First-principles data

Compound & Symmetry & Case & Functional & Remark & Result \\
\hline
In₃NiPt₂La₃ & P31m, trigonal & - & r²SCAN+rVV10 & - & N(E) within ~0.4 eV of E_F 0.638 states/eV per atom \\
Ni₃CaSi₂ & P6/mmm, hexagonal & Zn_Si, substitution level 1/12 & r²SCAN & - & N(E) within ~0.4 eV of E_F 0.521 states/eV per atom \\
WPt6Ag & P4/mmm & Mg substituting for Ag, 1 in 4 & MS-PBEl & - & N(E) within ~0.4 eV of E_F 0.629 states/eV per atom \\
WMo2VSe8 & Pmm2 & neutral W interstitial, 24-atom cell & rVV10 & - & N(E) within ~0.4 eV of E_F 0.330 states/eV per atom; spin polarisation near the Fermi level 17.26 %; total spin moment m_s of the cell 3.946 Bohr magnetons; max. atomic spin moment m_s 1.714 Bohr magnetons \\
PtCo₈ & I4/mmm, tetragonal & neutral V_Co (next to 10 Co and 2 Pt), 27-atom host supercell & HSE & doubtful: the cells may be in different spin or electronic states, so their differences needn't come from the stated change & N(E) within ~0.4 eV of E_F 0.288 states/eV per atom; spin polarisation near the Fermi level -34.33 %; total spin moment m_s of the cell 46.33 Bohr magnetons; max. atomic spin moment m_s 2.240 Bohr magnetons \\
SnCu₃ & P6₃/mmc, hexagonal & - & HISS & - & N(E) within ~0.4 eV of E_F 0.222 states/eV per atom \\
SnNb₂Ti & P4₂/mmc, tetragonal & - & r²SCAN & - & N(E) within ~0.4 eV of E_F 1.164 states/eV per atom \\
AuIr₂Sc₄ & R3̄m, rhombohedral & Cd_Au, substitution level 1/4 & HSE12s & - & N(E) within ~0.4 eV of E_F 0.477 states/eV per atom \\
AlCo₂Si₂ & P3̄m1, trigonal & As_Co, substitution level 1/12 & r²SCAN & - & N(E) within ~0.4 eV of E_F 0.259 states/eV per atom \\
TiAl3-type Pd3In & I4/mmm & Si substituting for Pd (site 2 of 2), 1 in 24 & HSE & - & N(E) within ~0.4 eV of E_F 0.289 states/eV per atom \\
Mo₃NbSe₆Te₂ & P3m1, trigonal & neutral Mo_Se (site 4 of 6), 36-atom host supercell & HSE & doubtful: the cells may differ in a second way, such as a distortion that only some of them made, so their differences needn't come from the stated change & N(E) within ~0.4 eV of E_F 0.110 states/eV per atom \\
Ga₆Zr₉HfO₂ & C2/m, monoclinic & intermediate pair configuration & r²SCAN+SOC & - & N(E) within ~0.4 eV of E_F 0.540 states/eV per atom \\
RuPt2CuAl2 & P-4m2 & neutral Ru vacancy, 24-atom cell & r²SCAN+SOC & - & N(E) within ~0.4 eV of E_F 0.659 states/eV per atom \\
Sc3SiTe2 & C2/m & - & LDA & - & N(E) within ~0.4 eV of E_F 0.425 states/eV per atom \\
AuNi₂Se₃ & P3̄m1, trigonal & - & r²SCAN+rVV10 & - & N(E) within ~0.4 eV of E_F 0.338 states/eV per atom \\
Sc₂SbBi & R3̄m, rhombohedral & neutral V_Sc, 28-atom host supercell & BEEF-vdW & - & N(E) within ~0.4 eV of E_F 0.339 states/eV per atom \\